Computed values

DFT-HSE06 predicts that a Sn–N defect pair (Sn_{Hf}–Nᵢ) in baddeleyite-type hafnium(IV) oxide (charge 0, spin 1/2, about C1 symmetry, nucleus: O with 1 Sn at 2.02 Å and 2 Hf at 2.02 to 2.13 Å, 2.76 Å from the atom with the most spin) has a ¹⁷O principal hyperfine coupling constant (smallest in magnitude) of -5.55 MHz, a principal component of A(¹⁷O) with the second-largest magnitude of -5.91 MHz, a largest-magnitude principal value of the ¹⁷O hyperfine tensor of -15.9 MHz and a core-polarization contribution to the ¹⁷O isotropic hyperfine coupling constant of 2.40 MHz.

DFT-HSE06 gives F on O's site next to interstitial F in monoclinic ZrO2 (P21/c) (charge +1, spin 1/2, on the O site with 3 Zr at a mean 2.09 Å, about C1 symmetry, nucleus: O with 3 Zr at 2.06 to 2.16 Å, 2.45 Å from the atom with the most spin) a ¹⁷O principal hyperfine coupling constant (smallest in magnitude) of -4.79 MHz, a principal component of A(¹⁷O) with the second-largest magnitude of -5.23 MHz, a largest-magnitude principal value of the ¹⁷O hyperfine tensor of -54.4 MHz and a core-polarization contribution to the ¹⁷O isotropic hyperfine coupling constant of 13.9 MHz.